Computed values

According to GGA-PBEsol, HfTiN2 (P-6m2) has a lowest optical phonon at the zone centre (negative if imaginary) of 188.2 cm⁻¹.

At the GGA-PBEsol level, MoPb2 (I4/mmm) shows a lowest optical phonon at the zone centre (negative if imaginary) of 98.50 cm⁻¹.

At the MACE-MPA-0 (machine-learned potential) level, Ca3Zn4As4 (Immm, orthorhombic) shows a lowest optical phonon at the zone centre (negative if imaginary) of -62.46 cm⁻¹.

At the GGA-PBEsol level, wurtzite indium mononitride (P63mc, hexagonal) (under biaxial strain of -2.25% in the (0001) plane) shows a lowest optical phonon at the zone centre (negative if imaginary) of 78.61 cm⁻¹.

At the rev-vdW-DF2 level, anatase titanium(IV) oxide (I41/amd, tetragonal) (+1.2% axial strain in the [001] direction) shows a lowest optical phonon at the zone centre (negative if imaginary) of 129.7 cm⁻¹.

According to GGA-PBEsol, Sn3Si7 (R3m) has a lowest optical phonon at the zone centre (negative if imaginary) of 43.67 cm⁻¹.

At the MACE-MPA-0 (machine-learned potential) level, MoSnSi (P3212, trigonal) (under biaxial strain of -2% in the (0001) plane) shows a lowest optical phonon at the zone centre (negative if imaginary) of 76.00 cm⁻¹.

According to GGA-PBEsol, w-aluminium nitride (+1.5% equibiaxial strain in (0001), other strain components zero) has a lowest optical phonon at the zone centre (negative if imaginary) of 238.6 cm⁻¹, a mean electronic relative permittivity of 4.633, a long-wavelength refractive index (mean over directions) of 2.152 and a birefringence (extraordinary less ordinary index) of 0.048. When unstrained AlN (P63mc) is measured, the electronic permittivity is 4.6. When unstrained AlN (wurtzite, P63mc) is measured, the refractive index is 2.15 (300 K, infrared).

At the MEAM (force field) level, MgAl3 (Cmmm, orthorhombic) (under biaxial strain of -3% in the (001) plane) shows a lowest optical phonon at the zone centre (negative if imaginary) of 149.6 cm⁻¹.

At the GFN1-xTB (tight binding) level, ordered W0.5Mo0.5S2 (P-6m2, hexagonal) (at p = 0.5 GPa) shows a lowest optical phonon at the zone centre (negative if imaginary) of 24.08 cm⁻¹.

At the GGA-PBEsol level, a sheet of AlBAs2 shows a lowest optical phonon at the zone centre (negative if imaginary) of -88.02 cm⁻¹.

According to GGA-PBE, CaGaGeH (P3m1, trigonal) has a lowest optical phonon at the zone centre (negative if imaginary) of 135.0 cm⁻¹.

At the PBE+D3(BJ) level, ZrPtSe4 (P2/c, monoclinic) (under biaxial strain of +0.5% in the (100) plane) shows a lowest optical phonon at the zone centre (negative if imaginary) of -50.75 cm⁻¹.

At the Tersoff (force field) level, ordered Si0.375Ge0.625 (Pmm2, orthorhombic) (under biaxial strain of -1.5% in the (100) plane) shows a lowest optical phonon at the zone centre (negative if imaginary) of 115.5 cm⁻¹.

At the MACE-MPA-0 (machine-learned potential) level, Co3AgCuIn (P3m1) shows a lowest optical phonon at the zone centre (negative if imaginary) of 68.11 cm⁻¹.

According to GGA-PBEsol, PbSi3 (R3m, rhombohedral) has a lowest optical phonon at the zone centre (negative if imaginary) of 58.87 cm⁻¹.

According to r²SCAN, Al2PAs (P3m1) (-0.75% biaxial strain in the (0001) plane) has a lowest optical phonon at the zone centre (negative if imaginary) of 52.24 cm⁻¹, a mean electronic relative permittivity of 7.736, a long-wavelength refractive index (mean over directions) of 2.781 and a birefringence (extraordinary less ordinary index) of 0.013.

According to RPBE, NiFe2 (Fm-3m) has a lowest optical phonon at the zone centre (negative if imaginary) of 217.6 cm⁻¹.

At the GGA-PBEsol level, KO3Br (R3m) (+1.5% shear strain between [0001] and [11-20]) shows a lowest optical phonon at the zone centre (negative if imaginary) of 98.85 cm⁻¹, a mean electronic relative permittivity of 3.057 and a long-wavelength refractive index (mean over directions) of 1.748. Experimentally, unstrained KO3Br (trigonal, R3m) has a refractive index of 1.599 (at 589 nm, along c).

According to LDA, NiCu2 (Fm-3m, cubic) has a lowest optical phonon at the zone centre (negative if imaginary) of 197.8 cm⁻¹.

At the GGA-PBEsol level, ordered Ga0.5Al0.5P (R3m, rhombohedral) (with the lattice vectors of GaAlAs2) shows a lowest optical phonon at the zone centre (negative if imaginary) of 73.59 cm⁻¹.

At the MACE-MPA-0 (machine-learned potential) level, a sheet of AsSbSeTe2 shows a lowest optical phonon at the zone centre (negative if imaginary) of 47.92 cm⁻¹.

At the GGA-PBE level, CaPbTe2 (P4/mmm, tetragonal) shows a lowest optical phonon at the zone centre (negative if imaginary) of 30.99 cm⁻¹.

At the MACE-MPA-0 (machine-learned potential) level, CaPbRu2O6 (I-42m, tetragonal) shows a lowest optical phonon at the zone centre (negative if imaginary) of -129.3 cm⁻¹.